First-principles data

A sheet of HgGaSSe (+2% biaxial strain in its plane) was studied in GGA-PBE, where its mean distance to the nearest neighbour equals 2.536 Å, its height between the outermost atoms equals 5.571 Å, its shortest distance from Se to its first shell of neighbours equals 2.861 Å and its longest distance from Se to its first shell of neighbours equals 2.861 Å.
BiVS4 (space group P-6m2, #187) (uniaxially strained by +2.4% along [1-100], zero transverse strain) was studied in PBE+D3(BJ), where its mean distance to the nearest neighbour equals 2.573 Å, its shortest distance from S to its first shell of neighbours equals 2.429 Å and its longest distance from S to its first shell of neighbours equals 2.726 Å.
Ta3C2Si (space group P6_3/mmc, #194) (under biaxial strain of -1.5% in the (0001) plane, other dimensions fixed) was studied in r²SCAN, where its mean distance to the nearest neighbour equals 2.259 Å, its shortest distance from C to its first shell of neighbours equals 2.179 Å and its longest distance from C to its first shell of neighbours equals 2.212 Å.
magnesite (MgCO3) (space group R-3c) (+3% biaxial strain in the (11-20) plane, other dimensions held) was studied in GGA-PBE, where its mean distance to the nearest neighbour equals 1.471 Å, its shortest distance from Mg to its first shell of neighbours equals 2.148 Å and its longest distance from Mg to its first shell of neighbours equals 2.208 Å.
Na2SeO4 (space group Fddd) (+2.4% uniaxial strain along [001], other dimensions held) was studied in GGA-PBE, where its mean distance to the nearest neighbour equals 1.893 Å, its shortest distance from O to its first shell of neighbours equals 1.678 Å and its longest distance from O to its first shell of neighbours equals 1.678 Å.
Within LDA, ordered Ta0.5Nb0.5C (space group R-3m, #166) (under biaxial strain of +2.25% in the (0001) plane, other dimensions fixed) is found to have a mean distance to the nearest neighbour of 2.234 Å, a shortest distance from C to its first shell of neighbours of 2.229 Å and a longest distance from C to its first shell of neighbours of 2.250 Å.
Within LDA, a two-dimensional crystal of ordered ZrSe1.5S1.5 (in-plane εxx = εyy = +1%) is found to have a mean distance to the nearest neighbour of 2.406 Å, a height between the outermost atoms of 6.140 Å, a shortest distance from Se to its first shell of neighbours of 2.245 Å and a longest distance from Se to its first shell of neighbours of 2.796 Å.
Within r²SCAN, Pb3Sn2S5 (space group C2/m) (+2.25% shear strain between [100] and [010]) is found to have a mean distance to the nearest neighbour of 2.818 Å and a longest distance from Sn to its first shell of neighbours of 3.279 Å.
Within r²SCAN, a two-dimensional crystal of Mg2Br3F is found to have a mean distance to the nearest neighbour of 2.474 Å, a height between the outermost atoms of 3.973 Å, a lattice constant a of 3.543 Å, a lattice constant b of 6.187 Å and a mean distance from the F site to its 4 nearest neighbours of 2.364 Å.
orthorhombic SiSe2 (space group Ibam) (+3% biaxial strain in the (100) plane, other dimensions held) was studied in r²SCAN+D3(BJ), where its mean distance to the nearest neighbour equals 2.293 Å, its shortest distance from Si to its first shell of neighbours equals 2.293 Å and its longest distance from Si to its first shell of neighbours equals 2.293 Å.
ordered Mo0.5W0.5N (space group P-6m2, #187) (under biaxial strain of +2.4% in the (10-10) plane, other dimensions fixed) was studied in GGA-PBEsol, where its mean distance to the nearest neighbour equals 2.172 Å, its shortest distance from W to its first shell of neighbours equals 2.149 Å and its longest distance from W to its first shell of neighbours equals 2.225 Å.
A two-dimensional crystal of MgZnAsCl (in-plane εxx = εyy = +1%) was studied in GGA-PBE, where its mean distance to the nearest neighbour equals 2.521 Å, its height between the outermost atoms equals 3.554 Å, its shortest distance from Mg to its first shell of neighbours equals 2.647 Å and its longest distance from Mg to its first shell of neighbours equals 3.284 Å.
A two-dimensional crystal of ordered Zr0.5Ti0.5Se2 (in-plane εxx = εyy = +1.6%) was studied in GGA-PBE, where its mean distance to the nearest neighbour equals 2.616 Å, its height between the outermost atoms equals 3.123 Å, its shortest distance from Zr to its first shell of neighbours equals 2.695 Å and its longest distance from Zr to its first shell of neighbours equals 2.698 Å.
Within GGA-PBEsol, HfZr5N6 (space group P-6m2, #187) ([0001]–[1-100] shear strain: +0.75%) is found to have a mean distance to the nearest neighbour of 2.262 Å, a shortest distance from Zr to its first shell of neighbours of 2.264 Å and a longest distance from Zr to its first shell of neighbours of 2.291 Å.
Within GGA-PBEsol, ordered Ba0.5Ca0.5Sb2 (space group Pm, #6) (under biaxial strain of -3% in the (100) plane, other dimensions fixed) is found to have a mean distance to the nearest neighbour of 3.049 Å, a shortest distance from Sb to its first shell of neighbours of 2.903 Å and a longest distance from Sb to its first shell of neighbours of 3.527 Å.
Within GGA-PBEsol, Ni2Si (space group Pnma) (+3% biaxial strain in the (001) plane, other dimensions held) is found to have a mean distance to the nearest neighbour of 2.327 Å, a shortest distance from Si to its first shell of neighbours of 2.300 Å and a longest distance from Si to its first shell of neighbours of 2.785 Å.
LaMnSi2 (space group Cmcm, #63) (under biaxial strain of +2% in the (010) plane, other dimensions fixed) was studied in GGA-PBEsol, where its mean distance to the nearest neighbour equals 2.571 Å, its shortest distance from Mn to its first shell of neighbours equals 2.366 Å and its longest distance from Mn to its first shell of neighbours equals 2.411 Å.
Within GGA-PBEsol, LaYAl2O6 (space group I-42m, #121) (under biaxial strain of -3.6% in the (001) plane, other dimensions fixed) is found to have a mean distance to the nearest neighbour of 1.950 Å, a shortest distance from La to its first shell of neighbours of 2.446 Å and a longest distance from La to its first shell of neighbours of 2.801 Å.
Within r²SCAN, marcasite-type RuP2 (uniaxially strained by +3% along [100], zero transverse strain) is found to have a mean distance to the nearest neighbour of 2.307 Å, a shortest distance from Ru to its first shell of neighbours of 2.374 Å and a longest distance from Ru to its first shell of neighbours of 2.402 Å.
Al7Te10 (space group R32) (+1% biaxial strain in the (10-10) plane, other dimensions held) was studied in GGA-PBEsol, where its mean distance to the nearest neighbour equals 2.613 Å, its shortest distance from Al to its first shell of neighbours equals 2.566 Å and its longest distance from Al to its first shell of neighbours equals 2.687 Å.
Within GGA-PBE, TiO2 (space group Fm-3m) (on the lattice of ZrO2) is found to have a mean distance to the nearest neighbour of 2.218 Å and a mean distance from the Ti site to its 8 nearest neighbours of 2.218 Å.
Within GGA-PBEsol, VCuI2H (space group P2/m, #10) (same cell size and shape as VCuI2F) is found to have a mean distance to the nearest neighbour of 2.418 Å and a mean distance from the H site to its 2 nearest neighbours of 1.982 Å.
Within GGA-PBEsol, wurtzite CdS (space group P63mc) (-2.4% uniaxial strain along [11-20], other dimensions held) is found to have a mean distance to the nearest neighbour of 2.504 Å, a shortest distance from S to its first shell of neighbours of 2.504 Å and a longest distance from S to its first shell of neighbours of 2.510 Å.
Within GGA-PBE, ZrPdAuIn (space group P4mm, #99) (same cell size and shape as ZrNiAuIn) is found to have a mean distance to the nearest neighbour of 2.848 Å and a mean distance from the Pd site to its 9 nearest neighbours of 2.883 Å.
Within GGA-PBEsol, perovskite Ti3AlN (uniaxially strained by +3% along [110], zero transverse strain) is found to have a mean distance to the nearest neighbour of 2.224 Å, a shortest distance from Al to its first shell of neighbours of 2.889 Å and a longest distance from Al to its first shell of neighbours of 2.976 Å.
Within r²SCAN, ordered Ta0.5Nb0.5Al3 (space group C2/m, #12) (uniaxially strained by +2.4% along [001], zero transverse strain) is found to have a mean distance to the nearest neighbour of 2.713 Å, a shortest distance from Ta to its first shell of neighbours of 2.718 Å and a longest distance from Ta to its first shell of neighbours of 2.927 Å.
Within r²SCAN, ordered Sn1.5Si0.5Pb (space group Cm, #8) (same cell size and shape as Sn3Ge2Si) is found to have a mean distance to the nearest neighbour of 2.904 Å and a mean distance from the Pb site to its 4 nearest neighbours of 3.050 Å.
YVO4 (space group I4_1/amd, #141) (uniaxially strained by +3% along [110], zero transverse strain) was studied in GGA-PBEsol, where its mean distance to the nearest neighbour equals 1.819 Å, its shortest distance from V to its first shell of neighbours equals 1.716 Å and its longest distance from V to its first shell of neighbours equals 1.716 Å.
ScGa2AlO6 (space group R3, #146) (uniaxially strained by +1% along [11-20], zero transverse strain) was studied in GGA-PBE, where its mean distance to the nearest neighbour equals 1.946 Å, its shortest distance from O to its first shell of neighbours equals 1.906 Å and its longest distance from O to its first shell of neighbours equals 2.214 Å.
ordered W0.5Mo0.5O3 (space group P2_1, #4) (under biaxial strain of +2% in the (001) plane, other dimensions fixed) was studied in GGA-PBEsol, where its mean distance to the nearest neighbour equals 1.793 Å, its shortest distance from O to its first shell of neighbours equals 1.731 Å and its longest distance from O to its first shell of neighbours equals 2.103 Å.
WMo2ReS8 (space group Pmm2, #25) (uniaxially strained by +1.5% along [001], zero transverse strain) was studied in PBE+D3(BJ), where its mean distance to the nearest neighbour equals 2.396 Å, its shortest distance from W to its first shell of neighbours equals 2.405 Å and its longest distance from W to its first shell of neighbours equals 2.411 Å.
PtNiTe2 (space group R3m, #160) (under biaxial strain of +1% in the (0001) plane, other dimensions fixed) was studied in PBE+D3(BJ), where its mean distance to the nearest neighbour equals 2.552 Å, its shortest distance from Te to its first shell of neighbours equals 2.492 Å and its longest distance from Te to its first shell of neighbours equals 2.621 Å.